1. monoclinic vanadium(V) oxide (C2/m), two-dimensional crystal, 1L: optB86b-vdW electron affinity χ 6.84 eV [measured: V2O5 (Pmmn): electron affinity 6.46 eV]